Calculated properties

Formula, System, Theory, Bond length r(N–S) in the defect centre [angstrom]
2H-WS₂, "V_W–N_S center, 2H polytype, at the measured lattice, charge 0, Cs symmetry", HSE06 hybrid DFT, 1.794